Calculated properties

## H$_2$N-Si(NH)-NH-Si-NH$_2$ dimer configuration at an applied strain of −1%
GGA-PBE results
strain and steric energy: 1.03 eV per dimer
ionisation energy: 3.40 eV